First-principles data

Compound & System & Method & Remark & HOMO level of the slab relative to vacuum [eV] & Lowest unoccupied level of the slab relative to vacuum [eV] \\
\hline
amorphous SiO2 with 4.1 OH/nm² & full inhibitor layer of hexafluoroacetylacetone (enol) (bound by Hhfac + OH* → C5HO2F6* + H2O), 1.45 nm² surface unit cell, packing density 2.8 molecules/nm² & r2SCAN+rVV10 & one patch of a glass that a learned potential made; the full layer is unfavourable at 200 °C and 100 Pa; the slab has a lower form; this layer may not form & -7.28 & -4.30 \\